Calculated properties

We ran transition-state theory on HSE06-D3(BJ)//r2SCAN+rVV10 on MoCl5 adsorbed on a full inhibitor layer of 2,2,6,6-tetramethyl-3,5-heptanedione (enol) (bound by Hthd + OH* → C11H19O2* + H2O; 1.4 per nm²), less one molecule per cell, on a-SiO2 slab with 4.1 surface OH per nm² (1.45 nm² cell) (remark: not checked against measurements; one patch of a glass that a learned potential made; the slab has a lower form; with estimated vibrations) and found that its Arrhenius activation energy of molecular desorption at 400 °C is 1.24 eV, its log10 of the molecular desorption rate constant in s⁻¹ at 250 °C is 5.6, its log10 of the molecular desorption rate constant in s⁻¹ at 400 °C is 8.3 and its log10 of the molecular desorption rate constant in s⁻¹ at 550 °C is 10.0.